Calculated properties

compound & system & functional & remark & ⁷¹Ga C_Q [MHz] \\
\hline
am-Ga$_{2}$O$_{3}$ & Ga atom (bonded to 6 O at 1.94 to 2.19 Å), defect-free quenched configuration #6 & r2SCAN with semicore states & such values missed their lab check; a learned potential made the glass & 16.2 \\